Relaxed structures from a DFT study of interstitial H near the interface of amorphous SiO2 on β-Ga2O3(010)

They can include metastable forms and reference structures, such as a clean host or a free molecule. Learned potentials proposed many of the starting structures, and made any amorphous part.

A periodic cell (Ga64HO176Si40, charge +1), relaxed in r2SCAN:
281
Lattice="12.2476 0 0 -2.7362 11.2917 0 0 0 24.9266" pbc="T T T"
O 1.179 3.112 0.027
O 9.994 2.764 0.355
O 8.791 5.125 0.397
Ga 0.269 4.56 0.532
O 7.66 10.504 0.499
Ga 6.723 5.099 0.577
Ga 4.09 0.918 0.676
Ga 9.661 6.783 0.704
O 6.109 1.376 0.811
O 5.256 4.158 0.771
O 4.606 7.046 0.784
O 8.346 8.077 0.843
O 3.98 9.638 0.793
O 1.093 6.139 0.856
O 2.177 0.685 1.001
O 0.4 8.794 0.988
Ga 5.568 10.4 1.003
Ga -2.209 11.249 1.037
Ga 2.864 6.464 1.196
O -0.733 4.189 2.092
O -1.527 6.853 2.177
Ga 2.91 9.593 2.234
O -2.262 9.812 2.211
O -0.037 1.232 2.3
O 3.76 2.148 2.345
O 7.83 3.271 2.334
Ga 4.431 3.857 2.298
O 6.938 5.934 2.289
Ga 0.397 7.494 2.269
Ga 7.085 1.577 2.397
Ga 9.737 3.464 2.378
Ga 5.66 7.246 2.406
O 6.318 8.982 2.361
O 1.765 10.984 2.355
O 8.356 0.235 2.505
Ga 1.874 1.78 2.475
O 3.135 5.175 2.477
O 2.413 7.763 2.477
Ga 8.239 9.139 2.547
Ga 0.262 4.348 3.707
O 9.232 4.857 3.74
Ga -1.101 9.967 3.735
Ga 11.216 0.942 3.795
O 10.011 2.318 3.811
O 1.509 3.012 3.821
Ga 7.225 4.597 3.782
O 0.848 6.103 3.81
Ga 9.843 6.607 3.81
O 0.044 8.558 3.827
O 3.945 9.681 3.841
O 2.253 0.434 3.888
Ga 4.294 0.709 3.896
O 6.108 1.35 3.917
O 5.396 4.033 3.877
O 4.714 6.965 3.923
O 8.561 7.923 3.897
O 7.801 10.492 3.887
Ga 2.862 6.359 4.003
Ga 5.76 10.264 3.961
O -0.059 1.133 5.345
O 7.741 3.233 5.326
O -0.704 4.092 5.257
O 7.01 5.742 5.344
O -2.072 9.741 5.319
Ga 7.114 1.487 5.446
Ga 1.774 1.743 5.356
O 3.751 2.017 5.359
Ga 9.713 3.48 5.356
Ga 4.384 3.779 5.419
O 3.131 5.133 5.44
O -1.463 6.773 5.362
Ga 5.768 7.089 5.443
Ga 0.366 7.394 5.388
O 2.345 7.655 5.4
O 6.326 8.88 5.377
Ga 8.335 9.141 5.428
Ga 2.96 9.423 5.368
O 1.722 10.775 5.404
O 8.327 0.113 5.466
O 9.957 2.227 6.802
O 1.543 2.912 6.83
Ga 0.316 4.271 6.786
O 9.217 4.752 6.81
O 2.279 0.387 6.889
Ga 11.191 0.886 6.87
O 6.069 1.226 6.932
Ga 7.213 4.519 6.869
O 0.891 6.028 6.879
Ga 9.756 6.529 6.882
O 8.548 7.91 6.863
O 0.131 8.519 6.931
O 3.942 9.582 6.92
Ga -1.066 9.9 6.872
Ga 5.79 10.156 6.931
O 7.823 10.426 6.889
Ga 4.255 0.633 6.95
O 5.366 3.941 6.969
Ga 2.911 6.281 6.987
O 4.77 6.874 6.963
Ga 1.778 1.703 8.303
O 7.731 3.104 8.316
Ga 9.738 3.344 8.324
O -0.681 3.972 8.292
O 8.299 0.066 8.43
O -0.023 1.008 8.386
O 7.099 5.703 8.383
O -1.494 6.658 8.418
O 2.343 7.594 8.422
O 6.313 8.841 8.403
Ga 8.321 9.101 8.376
O -2.072 9.644 8.396
Ga 7.036 1.392 8.488
O 3.753 1.988 8.467
O 3.133 5.08 8.468
Ga 5.82 7.025 8.505
Ga 0.351 7.259 8.454
Ga 2.94 9.361 8.462
O 1.708 10.732 8.497
Ga 4.433 3.777 8.61
O 9.321 4.581 9.748
O 10.082 2.108 9.825
O 1.436 2.778 9.816
Ga 0.269 4.188 9.833
O 8.507 7.809 9.78
Ga 11.262 0.756 9.946
Ga 7.366 4.378 9.879
O 0.884 5.907 9.922
Ga 9.715 6.403 9.918
Ga 5.786 10.16 9.879
O 7.804 10.373 9.876
O 2.253 0.197 9.97
Ga 4.195 0.657 10.016
O 6.011 1.206 10.012
Ga 2.883 6.297 9.98
O 4.777 6.899 9.992
O -0.065 8.241 10.042
O 3.931 9.62 9.982
Ga -1.092 9.714 9.957
O 5.519 4.123 10.069
O 7.86 3.103 11.226
Ga 1.752 1.643 11.272
Ga 9.73 3.196 11.311
O 3.485 5.079 11.349
O 2.373 7.563 11.328
Ga 8.119 8.751 11.331
O 3.597 1.867 11.41
O -0.649 3.819 11.421
O 7.246 5.727 11.377
Ga 5.312 5.76 11.356
O 9.896 9.584 11.399
O 8.168 0.127 11.494
O 6.299 9.156 11.515
O 0.047 0.828 11.604
Ga 6.993 1.559 11.558
Ga 3.056 9.216 11.585
O 9.862 6.166 11.718
Ga 0.577 7.167 11.666
O 1.6 10.399 11.807
Ga 3.454 3.515 12.17
O 1.645 3.162 12.544
Si 8.415 6.238 12.488
Si -2.262 10.772 12.505
Si 5.555 10.176 12.591
O -0.046 8.509 12.743
Si 0.298 4.131 12.775
O 0.597 5.681 12.767
O 9.817 2.3 12.896
O 8.131 7.766 12.857
O -0.717 11.079 12.88
O 5.91 1.528 12.976
O 4.139 9.573 12.987
Si 0.539 9.964 13.001
O 5.137 6.277 13.115
O 4.619 3.752 13.69
O 9.024 10.425 13.709
O 8.493 5.271 13.771
O 6.425 10.64 13.845
O -0.386 3.466 14.072
Si 5.739 2.532 14.18
Si 10.532 2.555 14.304
Si 4.573 5.39 14.293
O 1.061 10.013 14.537
O 7.095 3.248 14.584
Si 7.785 10.871 14.675
O 3.026 5.562 14.759
O 10.81 1.123 15.029
Si 8.295 4.246 14.995
O 9.606 3.394 15.322
O 5.062 1.802 15.425
O 5.529 5.387 15.564
O 1.329 7.515 15.599
Si 1.269 9.13 15.879
Si 2.386 6.352 16.036
O 7.701 9.935 15.974
O 6.991 7.407 16.347
O 7.945 4.998 16.373
O 2.677 9.568 16.544
Si 6.625 5.878 16.641
O 3.653 7.13 16.705
O 5.214 9.309 16.703
Si 6.773 8.922 16.82
O 3.094 1.47 17.04
Si 4.618 1.989 16.95
O 0.148 9.461 17.007
O 1.728 5.271 17.077
Si 3.835 8.668 17.209
O 4.71 3.544 17.403
O 5.538 1.134 17.974
O 6.117 5.588 18.157
O 0.821 1.86 18.316
O 10.527 1.959 18.333
O 7.125 8.959 18.384
Si 2.346 1.378 18.465
O 7.971 1.86 18.488
O 8.908 10.857 18.503
O -0.492 5.307 18.573
Si 1.124 5.452 18.587
Si 0.003 9.669 18.609
Si 5.3 4.311 18.718
O 3.705 8.579 18.828
Si 11.777 1.129 18.911
O 1.548 6.961 18.954
O -0.444 11.161 18.989
Si 9.268 2.546 19.144
O 9.393 4.155 19.137
O -1.123 8.637 19.113
Si 6.505 1.68 19.152
Si 7.936 9.89 19.387
O 3.126 2.321 19.511
O 1.355 9.451 19.472
O 6.125 3.207 19.577
Si 10.54 5.173 19.625
Si 2.346 8.185 19.625
O 4.133 4.787 19.726
O 1.627 4.442 19.766
O 9.787 6.564 19.885
Si 10.14 8.087 20.24
Si 3.005 3.747 20.277
O 6.957 10.781 20.319
O 6.441 0.673 20.406
O 8.796 8.944 20.361
O 11.69 1.13 20.551
O 9.302 2.09 20.713
O -1.022 4.723 21.055
Si 10.19 0.801 21.161
O 2.617 7.781 21.154
O -1.433 8.162 21.715
Si 5.741 0.349 21.833
O 4.231 0.912 21.823
O 3.204 3.399 21.85
O 3.21 10.073 22.173
Si 11.142 4.161 22.528
Si 2.88 8.54 22.551
O 10.061 0.53 22.705
Si 3.422 2.001 22.738
O -0.339 2.793 22.804
O 1.892 1.429 22.905
O 6.541 1.189 22.961
O 9.582 4.053 22.963
O 4.133 7.702 23.21
Si -1.815 8.554 23.214
O 8.882 9.094 23.399
O 1.595 8.376 23.529
O -0.444 5.143 23.722
Si 0.742 2.066 23.79
H -0.863 6.093 23.784
O -0.798 9.638 23.808
O 6.437 6.269 24.089
O -1.731 7.17 24.086
O 4.036 2.201 24.189
Si 5.326 7.414 24.226
O 7.524 3.155 24.328
O 6.234 8.811 24.285
Ga 10.199 0.953 24.428
Si 7.02 1.576 24.406
Si 9.013 3.76 24.424
O -0.154 0.85 24.471
Si 0.718 9.415 24.478
O 1.532 10.768 24.484
Si 7.807 9.086 24.58
O 8.352 0.673 24.783

A periodic cell (Ga64HO176Si40, charge +1), relaxed in r2SCAN:
281
Lattice="12.2476 0 0 -2.7362 11.2917 0 0 0 24.9266" pbc="T T T"
O 9.975 2.703 0.435
O 8.712 5.205 0.413
Ga 6.746 5.004 0.516
O 7.657 10.53 0.478
Ga 0.107 4.529 0.641
Ga 4.053 0.945 0.685
Ga 9.668 6.794 0.676
O 6.1 1.429 0.806
O 5.195 4.194 0.757
O 1.02 6.102 0.835
O 4.542 7.045 0.786
O 8.348 8.103 0.834
O 3.909 9.641 0.755
Ga 0.476 0.014 1.02
O 2.128 0.738 1.003
O 0.371 8.801 0.955
Ga 5.501 10.389 0.953
Ga 2.804 6.408 1.181
O -0.757 4.11 2.237
O -1.534 6.839 2.164
Ga 0.363 7.488 2.229
Ga 2.86 9.568 2.21
O -2.293 9.845 2.187
O -0.067 1.253 2.323
Ga 4.414 3.857 2.296
O 6.893 5.891 2.281
O 6.283 8.963 2.339
O 1.74 10.984 2.341
Ga 7.05 1.565 2.407
O 3.744 2.142 2.363
O 7.8 3.251 2.397
Ga 9.703 3.403 2.427
Ga 5.634 7.207 2.384
O 8.319 0.214 2.46
Ga 1.857 1.767 2.523
O 3.084 5.144 2.483
O 2.361 7.735 2.45
Ga 8.215 9.13 2.527
Ga -1.129 9.954 3.705
Ga 11.19 0.923 3.813
Ga 0.257 4.325 3.789
Ga 7.192 4.601 3.772
O 9.209 4.835 3.772
O 0.831 6.084 3.839
Ga 9.825 6.583 3.788
O 0.022 8.549 3.799
O 3.908 9.662 3.813
O 2.237 0.415 3.9
Ga 4.274 0.691 3.896
O 6.083 1.326 3.926
O 9.952 2.264 3.867
O 1.513 2.995 3.877
O 5.365 4.016 3.885
O 4.679 6.953 3.909
O 8.55 7.91 3.872
Ga 5.727 10.24 3.922
O 7.772 10.473 3.874
Ga 2.833 6.34 3.999
O -0.731 4.063 5.314
O 6.978 5.733 5.347
O -1.481 6.76 5.344
Ga 2.938 9.408 5.349
O -2.096 9.727 5.295
O 8.299 0.088 5.437
O -0.077 1.115 5.359
Ga 7.1 1.475 5.444
Ga 1.757 1.723 5.385
O 3.737 1.994 5.382
O 7.707 3.223 5.36
Ga 9.677 3.468 5.377
Ga 4.36 3.762 5.425
O 3.11 5.12 5.448
Ga 5.732 7.075 5.429
Ga 0.346 7.383 5.363
O 2.325 7.643 5.396
O 6.3 8.863 5.361
Ga 8.309 9.123 5.402
O 1.697 10.757 5.402
O 9.922 2.211 6.825
Ga 0.3 4.258 6.825
O 9.191 4.745 6.829
O 8.527 7.897 6.842
Ga -1.088 9.887 6.842
O 2.257 0.374 6.895
Ga 4.236 0.627 6.94
Ga 11.163 0.876 6.877
O 6.051 1.212 6.93
O 1.527 2.9 6.857
Ga 7.184 4.51 6.867
O 0.875 6.016 6.894
Ga 9.739 6.519 6.86
O 0.111 8.509 6.91
O 3.919 9.571 6.904
Ga 5.767 10.142 6.903
O 7.8 10.414 6.876
O 5.339 3.932 6.981
Ga 2.889 6.269 6.986
O 4.744 6.865 6.96
Ga 1.76 1.686 8.32
O 7.707 3.101 8.335
Ga 9.711 3.342 8.332
O -0.707 3.965 8.321
Ga 8.299 9.091 8.345
O 8.282 0.057 8.409
O -0.049 1.003 8.392
O 7.071 5.692 8.388
O -1.51 6.657 8.397
Ga 0.334 7.258 8.436
O 2.324 7.589 8.424
O 6.29 8.833 8.388
Ga 2.914 9.357 8.443
O -2.095 9.64 8.37
Ga 7.022 1.384 8.478
O 3.735 1.982 8.478
O 3.115 5.078 8.484
Ga 5.796 7.018 8.497
O 1.683 10.725 8.49
Ga 4.413 3.772 8.62
O 10.048 2.1 9.835
O 1.417 2.781 9.826
O 9.305 4.581 9.762
O 8.481 7.807 9.752
Ga 11.23 0.752 9.942
Ga 0.249 4.189 9.852
Ga 7.349 4.378 9.881
O 0.86 5.909 9.939
Ga 9.698 6.408 9.89
Ga -1.111 9.715 9.924
Ga 5.761 10.147 9.851
O 7.781 10.363 9.872
O 2.227 0.203 9.958
Ga 4.176 0.653 10.006
O 5.991 1.204 10.001
Ga 2.868 6.301 9.983
O 4.764 6.899 9.996
O -0.08 8.247 10.022
O 3.908 9.617 9.963
O 5.499 4.124 10.089
O 7.837 3.111 11.24
Ga 1.732 1.642 11.273
Ga 9.707 3.195 11.311
O 2.351 7.564 11.332
Ga 8.092 8.766 11.291
O 3.576 1.865 11.411
O -0.675 3.82 11.438
O 3.47 5.095 11.373
O 7.254 5.736 11.383
Ga 5.31 5.758 11.352
O 9.881 9.587 11.372
O 8.151 0.128 11.47
Ga 6.975 1.558 11.535
O 6.263 9.147 11.495
O 0.019 0.834 11.594
Ga 0.549 7.162 11.649
Ga 3.036 9.218 11.563
O 9.875 6.225 11.691
O 1.582 10.41 11.773
Ga 3.429 3.515 12.157
Si 8.432 6.277 12.467
Si -2.279 10.774 12.473
O 1.622 3.164 12.552
Si 5.531 10.177 12.563
O -0.058 8.517 12.726
Si 0.278 4.136 12.784
O 0.571 5.687 12.779
O 8.122 7.801 12.833
O -0.736 11.092 12.846
O 9.795 2.306 12.903
O 5.896 1.53 12.959
O 4.113 9.584 12.971
Si 0.519 9.977 12.963
O 5.162 6.252 13.123
O 4.576 3.733 13.708
O 9.02 10.442 13.691
O 8.572 5.333 13.768
O 6.41 10.651 13.811
Si 5.754 2.554 14.145
O -0.406 3.472 14.087
Si 10.511 2.561 14.306
Si 4.55 5.378 14.283
O 7.096 3.336 14.468
O 1.034 10.05 14.502
Si 7.771 10.88 14.635
O 2.999 5.589 14.723
O 10.782 1.125 15.034
Si 8.301 4.287 14.954
O 9.576 3.394 15.33
O 5.204 1.808 15.445
O 5.469 5.374 15.585
O 1.3 7.551 15.566
Si 1.232 9.167 15.839
O 7.691 9.927 15.923
Si 2.367 6.393 15.99
O 7.913 5.011 16.341
O 6.948 7.415 16.317
O 2.631 9.618 16.517
Si 6.592 5.886 16.619
O 5.174 9.351 16.578
O 3.629 7.181 16.655
Si 6.719 8.94 16.737
Si 4.782 1.961 16.972
O 1.73 5.318 17.05
O 0.105 9.484 16.968
O 3.295 1.348 17.082
Si 3.811 8.722 17.142
O 4.771 3.514 17.436
O 5.779 1.17 17.977
O 0.942 1.832 18.185
O 6.12 5.618 18.151
O 10.699 2.006 18.331
O 7.018 9.028 18.319
O 8.911 10.847 18.332
Si 2.458 1.347 18.453
O -0.46 5.428 18.547
Si 1.168 5.494 18.572
Si -0.003 9.668 18.574
Si 5.346 4.323 18.728
Si 11.933 1.072 18.804
O 8.167 1.761 18.807
O 3.74 8.649 18.766
O 9.41 4.204 18.972
O 1.649 6.965 18.993
O -0.458 11.149 19.008
Si 9.457 2.617 19.1
O -1.127 8.639 19.079
Si 6.604 1.708 19.256
Si 7.913 9.938 19.25
O 1.369 9.468 19.395
O 3.175 2.313 19.514
Si 10.515 5.276 19.509
O 6.258 3.266 19.565
Si 2.405 8.249 19.601
O 1.638 4.419 19.705
O 4.166 4.769 19.728
O 9.712 6.626 19.786
Si 10.094 8.14 20.191
O 7.003 10.934 20.185
Si 3.017 3.748 20.268
O 8.752 9.017 20.257
O 6.423 0.736 20.507
O 11.925 0.97 20.462
O 9.844 2.327 20.786
O 11.042 4.684 20.943
Si 10.46 0.715 21.15
O 2.697 7.948 21.139
O -1.517 8.209 21.665
O 3.191 3.432 21.84
O 4.191 0.942 21.877
Si 10.568 3.486 21.872
Si 5.723 0.448 21.951
O 3.266 10.188 22.311
O -0.483 2.777 22.639
Si 2.905 8.634 22.584
O 10.13 0.524 22.66
O 1.797 1.509 22.828
Si 3.349 2.04 22.76
O 9.323 3.807 22.817
O 6.492 1.414 22.996
O 4.123 7.74 23.217
Si -1.863 8.562 23.19
O 8.831 9.125 23.364
O 1.578 8.436 23.491
Si 0.628 2.153 23.692
O -0.835 9.652 23.763
H -1.323 5.671 23.936
O 10.461 7.188 24.029
O 6.394 6.268 24.089
O 3.923 2.241 24.22
Si 5.295 7.409 24.25
O 6.204 8.821 24.326
O -0.199 0.928 24.444
Ga 10.154 0.957 24.448
Si 7.055 1.721 24.445
O 10.924 4.792 24.4
O 7.634 3.26 24.498
Si 9.258 3.901 24.452
Si 0.674 9.443 24.451
O 1.465 10.812 24.473
Si 7.789 9.097 24.58
O 8.314 0.661 24.699
O 1.074 3.246 24.777

A periodic cell (Ga64HO176Si40, net moment 1 μB), relaxed in r2SCAN:
281
Lattice="12.2476 0 0 -2.7362 11.2917 0 0 0 24.9266" pbc="T T T"
O 1.085 3.227 0.078
O 10.002 2.721 0.395
O 8.732 5.095 0.398
Ga 0.003 4.66 0.492
O 7.807 10.47 0.522
Ga 6.77 5.163 0.576
Ga 9.83 6.652 0.631
Ga 4.103 0.939 0.656
O 6.166 1.362 0.77
O 5.378 4.114 0.775
O 4.591 7.026 0.785
O 8.456 8.003 0.826
O 3.957 9.599 0.786
O 1.055 6.139 0.896
O 2.175 0.717 0.991
O 0.446 8.832 0.998
Ga 5.562 10.329 0.991
Ga -2.217 11.255 1.032
Ga 2.831 6.429 1.187
O -0.756 4.124 2.239
O -1.499 6.877 2.203
Ga 0.403 7.489 2.249
Ga 2.891 9.567 2.228
O -2.223 9.816 2.221
O -0.025 1.224 2.325
O 3.783 2.155 2.331
Ga 4.481 3.857 2.273
O 6.929 5.941 2.32
O 6.346 8.955 2.34
O 1.789 10.995 2.335
Ga 7.106 1.553 2.373
O 7.856 3.243 2.368
Ga 9.756 3.414 2.427
Ga 5.64 7.237 2.412
O 8.367 0.195 2.481
Ga 1.876 1.809 2.462
O 3.187 5.167 2.474
O 2.42 7.737 2.495
Ga 8.291 9.09 2.512
Ga -1.067 9.963 3.726
Ga 11.225 0.914 3.808
Ga 0.279 4.327 3.755
Ga 7.237 4.589 3.783
O 9.223 4.838 3.793
Ga 9.854 6.582 3.804
O 0.084 8.556 3.829
O 3.96 9.666 3.828
O 2.281 0.435 3.884
Ga 4.308 0.708 3.877
O 6.127 1.336 3.901
O 9.98 2.254 3.871
O 1.551 3.004 3.854
O 5.413 4.019 3.882
O 0.882 6.079 3.865
O 4.715 6.965 3.942
O 8.575 7.904 3.901
Ga 5.783 10.247 3.943
O 7.821 10.457 3.88
Ga 2.871 6.34 4.002
O -0.695 4.062 5.305
O -2.047 9.73 5.313
O -0.04 1.115 5.358
Ga 7.129 1.472 5.43
Ga 1.793 1.734 5.352
O 3.778 2.002 5.375
O 7.742 3.22 5.363
Ga 9.718 3.463 5.374
Ga 4.402 3.769 5.418
O 7.013 5.729 5.362
O -1.445 6.759 5.361
Ga 5.779 7.079 5.449
Ga 0.385 7.379 5.376
O 2.369 7.643 5.425
O 6.339 8.868 5.383
Ga 8.354 9.131 5.407
Ga 2.981 9.409 5.357
O 1.743 10.764 5.392
O 8.338 0.094 5.456
O 3.153 5.122 5.452
O 9.962 2.209 6.83
O 1.562 2.898 6.842
Ga 0.334 4.258 6.812
O 9.228 4.74 6.837
O 2.297 0.374 6.897
Ga 4.271 0.626 6.927
Ga 11.205 0.877 6.876
O 6.086 1.213 6.926
Ga 7.222 4.505 6.872
O 0.908 6.015 6.905
Ga 9.772 6.517 6.874
O 8.568 7.903 6.857
O 0.145 8.506 6.93
O 3.956 9.575 6.918
Ga -1.049 9.888 6.863
Ga 5.806 10.144 6.917
O 7.84 10.416 6.89
O 5.374 3.931 6.981
Ga 2.923 6.279 6.983
O 4.782 6.868 6.974
Ga 1.791 1.692 8.306
O 7.74 3.096 8.338
Ga 9.75 3.34 8.333
O -0.666 3.959 8.318
O 8.313 0.054 8.425
O -0.011 1 8.398
O 7.108 5.69 8.394
O -1.482 6.648 8.418
Ga 0.362 7.253 8.448
O 2.354 7.592 8.437
O 6.329 8.832 8.406
Ga 8.337 9.092 8.362
O -2.056 9.639 8.394
Ga 7.052 1.38 8.478
O 3.766 1.985 8.478
O 3.142 5.079 8.477
Ga 5.834 7.017 8.506
Ga 2.951 9.358 8.456
O 1.723 10.731 8.491
Ga 4.441 3.776 8.613
O 10.087 2.099 9.841
O 1.453 2.767 9.828
Ga 0.29 4.18 9.85
O 9.335 4.572 9.764
O 8.523 7.805 9.775
Ga 7.375 4.369 9.881
O 0.893 5.903 9.942
Ga 9.728 6.396 9.914
Ga 5.797 10.147 9.869
O 7.818 10.363 9.882
O 2.267 0.189 9.978
Ga 4.207 0.668 9.993
Ga 11.269 0.75 9.952
O 6.026 1.201 10.008
Ga 2.893 6.302 9.978
O 4.788 6.899 9.994
O -0.055 8.234 10.042
O 3.94 9.617 9.981
Ga -1.082 9.707 9.955
O 5.523 4.117 10.082
O 7.866 3.108 11.242
Ga 1.768 1.627 11.28
Ga 9.738 3.199 11.316
Ga 5.323 5.753 11.348
O 2.386 7.558 11.34
Ga 8.127 8.75 11.32
O 3.614 1.858 11.418
O -0.635 3.811 11.435
O 3.49 5.081 11.355
O 7.258 5.73 11.371
O 9.905 9.579 11.405
O 8.182 0.124 11.49
O 6.304 9.149 11.512
O 0.054 0.823 11.615
Ga 7.006 1.555 11.551
Ga 3.066 9.213 11.583
O 9.874 6.17 11.718
Ga 0.588 7.155 11.663
O 1.61 10.388 11.814
Ga 3.465 3.511 12.162
Si 8.424 6.239 12.48
Si -2.256 10.765 12.511
O 1.66 3.153 12.555
Si 5.566 10.173 12.583
O -0.042 8.496 12.741
Si 0.313 4.124 12.785
O 0.609 5.675 12.781
O 9.822 2.309 12.906
O 8.141 7.767 12.851
O -0.709 11.072 12.879
O 5.935 1.53 12.979
O 4.15 9.574 12.986
Si 0.545 9.952 12.996
O 5.154 6.284 13.103
O 4.638 3.759 13.683
O 9.041 10.426 13.728
O 8.494 5.262 13.758
O 6.44 10.638 13.835
O -0.373 3.462 14.085
Si 5.746 2.533 14.18
Si 10.537 2.562 14.313
Si 4.588 5.399 14.28
O 1.056 10.007 14.534
O 7.093 3.249 14.618
O 3.039 5.569 14.741
Si 7.79 10.875 14.679
O 10.81 1.127 15.034
Si 8.298 4.255 14.997
O 9.61 3.405 15.328
O 5.042 1.795 15.406
O 5.54 5.417 15.553
O 1.326 7.507 15.582
Si 1.253 9.12 15.872
Si 2.39 6.349 16.018
O 7.685 9.954 15.988
O 7.956 5.036 16.359
O 6.991 7.436 16.387
O 2.651 9.566 16.547
Si 6.629 5.899 16.641
O 3.647 7.132 16.698
O 5.181 9.317 16.679
Si 6.742 8.954 16.836
Si 4.583 1.99 16.927
O 3.053 1.488 17.008
O 1.738 5.258 17.048
O 0.124 9.443 16.99
Si 3.812 8.669 17.208
O 4.697 3.547 17.368
O 5.476 1.124 17.962
O 6.109 5.583 18.146
O 0.786 1.847 18.281
O 10.482 1.905 18.264
Si 2.314 1.377 18.44
O 7.916 1.833 18.408
O 7.037 9.03 18.406
O -0.511 5.304 18.468
Si 1.103 5.442 18.547
Si -0.033 9.653 18.593
O 8.905 10.838 18.551
Si 5.28 4.307 18.692
O 3.673 8.578 18.826
Si 11.743 1.128 18.894
O 9.34 4.143 18.942
O 1.528 6.948 18.928
Si 9.219 2.532 19.044
O -0.454 11.157 18.956
Si 6.469 1.668 19.121
O -1.184 8.633 19.061
Si 7.907 9.889 19.426
O 3.09 2.322 19.488
O 6.106 3.201 19.544
Si 10.505 5.112 19.503
O 1.306 9.418 19.472
Si 2.316 8.166 19.625
O 1.598 4.438 19.733
O 4.105 4.785 19.686
O 9.815 6.514 19.877
Si 10.119 8.055 20.213
Si 2.978 3.749 20.257
O 8.738 8.856 20.331
O 6.411 0.675 20.38
O 6.971 10.792 20.385
O 11.652 1.205 20.526
O 9.233 2.11 20.621
O 11.148 4.475 20.847
O 2.602 7.749 21.149
Si 10.16 0.878 21.152
O -1.428 8.217 21.663
Si 5.717 0.35 21.815
O 4.224 0.954 21.822
O 3.204 3.422 21.825
O 3.151 10.062 22.101
Si -0.984 4.225 22.408
Si 2.863 8.539 22.536
O 10.028 0.696 22.703
Si 3.425 2.043 22.752
O -0.304 2.83 22.785
O 6.563 1.116 22.951
O 1.903 1.498 22.97
O 9.759 4.213 23.041
O -0.05 5.33 23.178
O 4.156 7.77 23.203
Si -1.815 8.55 23.184
H -0.508 6.184 23.367
O 8.87 9.073 23.359
O 1.587 8.386 23.521
Si 0.74 2.159 23.836
O -0.808 9.637 23.804
O -1.693 7.153 23.99
O 6.426 6.311 24.076
O 4.07 2.246 24.189
O 7.657 3.063 24.204
Si 5.319 7.451 24.249
Si 7.1 1.525 24.371
Si 9.098 3.755 24.419
O 6.263 8.835 24.384
O 1.516 10.796 24.449
O -0.134 0.897 24.474
Ga 10.234 0.941 24.455
Si 0.713 9.434 24.469
Si 7.879 9.039 24.615
O 8.396 0.569 24.769
